Cs4BeH6 (Cm) by r2SCAN+rVV10 → calculated smallest direct gap 3.41 eV
As2BaMnNi (I-4m2, no. 119) by HSE06 → calculated energy gap for one spin direction 1.21 eV
ScAgAu3 (Cm) by r2SCAN → 3d orbital population per Sc atom (occupied states) 1.9, occupied Sc 3d band centre relative to EF -2.68 eV, 4d orbital population per Ag atom (occupied states) 9.8, occupied Ag 4d band centre relative to EF -4.98 eV, 5d orbital population per Au atom (occupied states) 9.7, occupied Au 5d band centre relative to EF -4.74 eV
InSZr2 (R3m, no. 160) by r2SCAN → interband contribution to ε2 at 3 eV 15, interband contribution to ε2 at 5 eV 10
Mn8Ta3W (P1, no. 1) by r2SCAN → ΔHf 0.0 eV/atom
Ca2MgIr2 (C2/c) by r2SCAN → Mg NQCC (absolute value) 12.5 MHz, highest pure quadrupole resonance frequency of magnesium 3.63 MHz
FeIrNi2 (Pmmn, no. 59) by r2SCAN → density of states at the Fermi level with spin-orbit coupling 0.42 per eV per atom, E_coh with spin-orbit coupling 5.13 eV/atom
CaPSn (P4/nmm, no. 129), 119Sn nuclear gamma resonance (NGR) spectrum by r2SCAN+rVV10 → isomer shift at Sn nuclei (CaSnO3 or SnO2 standard) 2.23 mm/s, nuclear quadrupole splitting of Sn 1.20 mm/s, principal component of the electric field gradient at the tin site -14.5 ×10²¹ V/m², ηQ(Sn) 0.00
Ca2MnO6Sc (P21/c, no. 14) by r2SCAN+U → unscreened plasma frequency 0.92 eV, √⟨v_F²⟩ 0.71 ×10⁵ m/s, electrical resistivity times electron MFP 46.0 ×10⁻¹⁶ Ω m², smallest intraband plasma frequency 0.73 eV, Drude plasma energy (maximum over directions) 1.18 eV, product of resistivity and electron mean free path along the most favourable axis 31.3 ×10⁻¹⁶ Ω m²
AuIrSb4 (P21/c, no. 14), 193Ir nuclear gamma resonance (NGR) spectrum by r2SCAN → isomer shift at Ir nuclei with respect to a metallic Ir absorber -0.37 mm/s
CsY5S8 (C2/m) by r2SCAN+rVV10 → volume 27 Å^3/atom
Ge2MnO6 (P42/mnm, no. 136) by r2SCAN+U → effective density of states in the valence band at 300 K 2.3e+19 per cm³, splitting between the top valence band and the next same-spin band 0.45 eV, energy separation between the spin-up and spin-down valence-band maxima 0.11 eV
NNiSc3 (Cmcm, no. 63) by r2SCAN → density of states at the Fermi energy 0.64 per eV per atom
K2CoBr4 (P21/m) by r2SCAN+U+rVV10 → electron effective mass at 2° from the c axis 12 mₑ
Al2Cu4Pd (I4/mmm, no. 139) by r2SCAN → minimum Cu–Cu interatomic distance 2.49 Å, shortest Cu–Al distance 2.53 Å, shortest Pd–Al distance 2.63 Å
Fe3O24P6Ti (R3, no. 146) by r2SCAN+U → density of states at the Fermi energy 0.25 per eV per atom